First-principles data

Calculations on substitutional Sb on the Si site (Sb_Si) in Si₂N₂O [Cmc2₁, no. 36] (charge 0, spin 1/2, about C1 symmetry, nucleus: Sb with 1 O at 1.98 Å and 3 N at 1.99 to 2.02 Å, part of the defect and with the most spin) with r2SCAN on HSE06 geometries yield an electric quadrupole coupling eQV_zz/h of the antimony-121 nucleus of 173 MHz and an atomic spin population (Voronoi partitioning) of 0.375 electrons.

Calculations on the Sb-N pair (Sb_Si–Nᵢ) in Si (charge +1, spin 1/2, about Cs symmetry, nucleus: Sb with 4 Si at 2.57 to 2.67 Å, part of the defect, 3.32 Å from the atom with the most spin) with PBEsol on HSE06 geometries (remark: sensitive to the k-mesh) yield an electric quadrupole coupling eQV_zz/h of the antimony-121 nucleus of -135 MHz and an atomic spin population (Voronoi partitioning) of 0.041 electrons.